Simulation summary

With HSE06 hybrid DFT, we obtain for beta-gallium monosulfide in P6_3/mmc a calculated direct band gap of 2.647 eV. Experiment gives it a smallest direct gap of 2.8 eV (298 K, approximate one-photon absorption edge).